V substituting for Mo (site 2 of 2) in WMoS2Se2 in Pm (1 in 4) was studied in PBE+D3(BJ) (remark: doubtful), where its total spin moment m<sub>s</sub> of the cell equals 0.184 μ_B and its maximum atom-resolved spin moment equals 0.066 μ_B.

Substitutional La on the Ba site (LaBa) in cubic Ba<sub>2</sub>ZrPbO<sub>6</sub> in #225 (1 in 8) was studied in GGA-PBEsol (remark: doubtful: the moment doesn't fit the electron count, so bands are partly filled on this k-mesh), where its total spin moment m<sub>s</sub> of the cell equals 0.591 μ_B and its maximum atom-resolved spin moment equals 0.047 μ_B.

A neutral Si vacancy (VSi) (next to 1 Si and 3 Sn) in cubic ordered Sn<sub>0.375</sub>Si<sub>0.625</sub> in #215 (32-atom cell) was studied in GGA-PBEsol (remark: doubtful), where its total spin moment m<sub>s</sub> of the cell equals 0.343 μ_B and its maximum atom-resolved spin moment equals 0.045 μ_B.

A neutral Zn vacancy (VZn) (site 3 of 4) in trigonal CdZn<sub>2</sub>O<sub>3</sub> in #156 (36-atom cell) was studied in GGA-PBEsol (remark: doubtful: the moment doesn't fit the electron count, so bands are partly filled on this k-mesh), where its total spin moment m<sub>s</sub> of the cell equals 1.758 μ_B and its maximum atom-resolved spin moment equals 0.273 μ_B.

Sn substituting for Bi in a sheet of BiSbTe3 (1 in 4) was studied in r²SCAN (remark: doubtful: the moment doesn't fit the electron count, so bands are partly filled on this k-mesh), where its total spin moment m<sub>s</sub> of the cell equals 0.776 μ_B and its maximum atom-resolved spin moment equals 0.106 μ_B.

Substitutional Nb on the Mo site (NbMo) in alpha-Na<sub>2</sub>MoO<sub>4</sub> (1 in 4) was studied in optB88-vdW, where its total spin moment m<sub>s</sub> of the cell equals 1 μ_B and its maximum atom-resolved spin moment equals 0.207 μ_B.

Within AM05, substitutional P on the S site (PS) in wurtzite CdS (under +0.75% of biaxial strain in the (0001) plane, 1 in 18) (remark: doubtful) is found to have a total spin moment m<sub>s</sub> of the cell of 0.254 μ_B and a maximum atom-resolved spin moment of 0.049 μ_B.

Cl substituting for S (site 1 of 2) in FePS3 in C2/m (5.56% Cl) was studied in LDA (remark: doubtful: the moment doesn't fit the electron count, so bands are partly filled on this k-mesh), where its total spin moment m<sub>s</sub> of the cell equals 22.7 μ_B and its maximum atom-resolved spin moment equals 3.148 μ_B.

Within GGA-PBEsol, a neutral O vacancy (Vac<sub>O</sub>) in rhombohedral TiVAl<sub>2</sub>O<sub>6</sub> in #148 (40-atom cell) is found to have a total spin moment m<sub>s</sub> of the cell of 12 μ_B and a maximum atom-resolved spin moment of 2.187 μ_B.

Substitutional Nb on the Zr site (NbZr) in monoclinic ZrSe<sub>2</sub> in #14 (12.5% Nb) was studied in r²SCAN, where its total spin moment m<sub>s</sub> of the cell equals 1 μ_B and its maximum atom-resolved spin moment equals 0.650 μ_B.

Substitutional Mg on the In site (MgIn) in cubic In<sub>2</sub>Ge<sub>2</sub>O<sub>7</sub> (1 in 8) was studied in GGA-PBEsol (remark: doubtful), where its total spin moment m<sub>s</sub> of the cell equals 0.000 μ_B and its maximum atom-resolved spin moment equals 0.000 μ_B.

Substitutional Pb on the In site (PbIn) in hexagonal ordered In<sub>0.5</sub>Ga<sub>0.5</sub>Se in #187 (12.5% Pb) was studied in HSE06 (remark: doubtful), where its total spin moment m<sub>s</sub> of the cell equals 0.500 μ_B and its maximum atom-resolved spin moment equals 0.094 μ_B.

Within LDA, Cd substituting for Ga in β-GaSe in P63/mmc (1 in 16) (remark: doubtful: the moment doesn't fit the electron count, so bands are partly filled on this k-mesh) is found to have a total spin moment m<sub>s</sub> of the cell of 0.524 μ_B and a maximum atom-resolved spin moment of 0.030 μ_B.

A neutral Ti vacancy (VTi) in TiO<sub>2</sub>-II (24-atom cell) was studied in GGA-PBE, where its total spin moment m<sub>s</sub> of the cell equals 4 μ_B and its maximum atom-resolved spin moment equals 0.561 μ_B.

A neutral Cl vacancy (VCl) in rhombohedral RbO<sub>3</sub>Cl in #160 (35-atom cell) was studied in r²SCAN, where its total spin moment m<sub>s</sub> of the cell equals 1 μ_B and its maximum atom-resolved spin moment equals 0.308 μ_B.

Substitutional B on the Si site (BSi) in tetragonal SiO<sub>2</sub> in #140 (1 in 8) was studied in r2SCAN+D3(BJ), where its total spin moment m<sub>s</sub> of the cell equals 1 μ_B and its maximum atom-resolved spin moment equals 0.198 μ_B.

Within GGA-PBE, a neutral Sb vacancy (VSb) (next to 4 Al) in trigonal InAl<sub>2</sub>Sb<sub>3</sub> in #156 (24-atom cell) (remark: doubtful: the moment doesn't fit the electron count, so bands are partly filled on this k-mesh) is found to have a total spin moment m<sub>s</sub> of the cell of 0.780 μ_B and a maximum atom-resolved spin moment of 0.044 μ_B.

A neutral Zn vacancy (VZn) (site 3 of 3) in 6H-ZnS (36-atom cell) was studied in B3LYP (remark: doubtful), where its total spin moment m<sub>s</sub> of the cell equals 0.500 μ_B and its maximum atom-resolved spin moment equals 0.197 μ_B.

Substitutional Ga on the Ge site (GaGe) (site 2 of 7) in trigonal ordered Ge<sub>0.875</sub>Si<sub>0.125</sub> in #156 (14.3% Ga) was studied in r²SCAN (remark: doubtful), where its total spin moment m<sub>s</sub> of the cell equals 0.165 μ_B and its maximum atom-resolved spin moment equals 0.050 μ_B.

Within GGA-PBE, O substituting for Cl in Cs2LiInCl6 in Fm-3m (16.7% O) is found to have a total spin moment m<sub>s</sub> of the cell of 1 μ_B and a maximum atom-resolved spin moment of 0.832 μ_B.

A neutral single vacancy (VSi) in Si-I (54-atom cell) was studied in r²SCAN (remark: doubtful), where its total spin moment m<sub>s</sub> of the cell equals 0.249 μ_B and its maximum atom-resolved spin moment equals 0.018 μ_B.

Within r²SCAN, Si substituting for N (next to 1 Ga, 2 Mg and 1 Sn) in MgScGaSnN4 in Pm (under +3.6% of biaxial strain in the (100) plane (on the ordered crystal's own axes), 1 in 16) is found to have a total spin moment m<sub>s</sub> of the cell of 1 μ_B and a maximum atom-resolved spin moment of 0.232 μ_B.

Within GGA-PBE, Si substituting for N in Li3BN2 in I41/amd (1 in 8) (remark: doubtful) is found to have a total spin moment m<sub>s</sub> of the cell of 0.500 μ_B and a maximum atom-resolved spin moment of 0.099 μ_B.

Te substituting for As in zinc-blende AlAs in F-43m (1 in 16) was studied in revPBE (remark: doubtful), where its total spin moment m<sub>s</sub> of the cell equals 0.059 μ_B and its maximum atom-resolved spin moment equals 0.001 μ_B.